Calculations on CH2* → CH* + H* on Ir(100) with RPBE//rev-vdW-DF2 yield an activation barrier from the adsorbed reactant of 0.36 eV.

Calculations on C2H6* → C2H5* + H* on Rh(100) with RPBE//rev-vdW-DF2 (remark: the reactant is unbound in this method, so this means little) yield an activation barrier from the adsorbed reactant of 0.69 eV.

Calculations on the elementary step HCOOH* → COOH* + H* on CH3-covered Ru(0001) with 5.9 preadsorbed CH3 per nm² (supercell area of 1.02 nm²) with optB88-vdW//rev-vdW-DF2 (remark: the same calculation in rev-vdW-DF2 missed its lab check on clean surfaces' barriers) yield an activation barrier from the adsorbed reactant of 0.48 eV, a reverse activation barrier from the separately adsorbed products of 1.28 eV and an energy of the transition state less that on the clean surface, both relative to the gas of 0.13 eV.

Calculations on the dissociation of adsorbed CH3CH(CH3)OH into adsorbed CH3C(CH3)OH and H on F-precovered Mo(110) (10.7 F atoms per nm²) (supercell area of 1.12 nm²) with optB88-vdW//rev-vdW-DF2 (remark: the same calculation in rev-vdW-DF2 missed its lab check on clean surfaces' barriers; the layer has a lower arrangement that the search missed; the barrier may be too high, as the path starts above the reactants' lowest state; the barrier may be too low, as DFT didn't follow the whole path) yield an activation barrier from the adsorbed reactant of 1.66 eV.